{"formula": "SrNi3Ga2", "sg": "P6/mmm", "xc": "DFT (r2SCAN)", "magnetization M [μB/atom]": 0.0}
{"formula": "Nb2Fe3Si", "sg": "P63/mmc", "xc": "DFT (r2SCAN)", "magnetization M [μB/atom]": 0.0}
{"formula": "tantalum niobium rhenium boride (TaNbReB)", "sg": "#38", "xc": "DFT (r2SCAN)", "magnetization M [μB/atom]": 0.0}
{"formula": "strontium magnesium vanadium nitride (SrMgVN₃)", "sg": "#4", "xc": "DFT-PBEsol", "magnetization M [μB/atom]": 0.0}